formula	case	theory	remark	A_iso(⁶⁷Zn) [MHz]	principal value of A(⁶⁷Zn) with the smallest magnitude [MHz]	principal ⁶⁷Zn hyperfine coupling constant of intermediate magnitude [MHz]	principal ⁶⁷Zn hyperfine coupling constant of largest magnitude [MHz]
amorphous form of InGaZnO4	Zn atom (neighbours O at 1.87, 1.99, 1.99 and 2.07 Å; nearest metal Ga at 2.93 Å; 2.57 Å from the defect) at interstitial H (charge 0; as H on metal; nearest metals Zn at 2.0 Å, Ga at 2.5 Å, Zn at 2.6 Å, Ga at 2.8 Å and Ga at 3.2 Å)	HSE06 on r2SCAN geometries	a learned potential made the glass; the structure isn't a minimum in HSE06; the isotropic part lacks core polarization; this form is never the stable one in HSE06	-9.9	-9.5	-9.8	-10.3